1. a shorted capacitor of polar (Pca21) Hf0.5Zr0.5O2 (001) between Mo(110) electrodes, 8 cation planes thick, ordered alloy, bcc Mo strained to fit the film, abrupt single-domain model, polarization counted from cubic fluorite, polarized from bottom to top, with one added H atom in the bottom electrode, one per 79 Å², neutral cell: PBEsol with a finer k-mesh on r2SCAN+rVV10 geometries (remark: not checked against measurements) E_f of the added H vs. H2 at 0 K (uncorrected) -0.14 eV